gallium tin telluride (Ga8Sn3Te17) (Pm) | r²SCAN+rVV10 | ρ 5.68 g/cm^3 | energy above the convex hull of competing phases 66 meV/atom | atomization energy per atom 3.03 eV/atom